{"compound": "Co2HfSi2", "space_group": "I4/mmm", "system": "sheared by +1.2% between the [100] and [001] axes", "method": "GGA-PBEsol", "remark": "without LO-TO splitting", "highest optical phonon frequency at Γ [cm^-1]": 533}